Computed values

Compound, Symmetry, System, Functional, Remark, a_iso(²⁷Al) [MHz], b(²⁷Al) = (A∥ − A_iso)/2 [MHz]
α-alumina, R-3c, "(Ga_{Al} + Mg_{Al}) complex, charge +2, spin 3/2, about C1 symmetry, nucleus: Al with 6 O at 1.83 to 2.00 Å, 2.0 Å from the atom with the most spin", DD-PBE0 on HSE06 geometries, the isotropic part lacks core polarization, -13.7, -0.05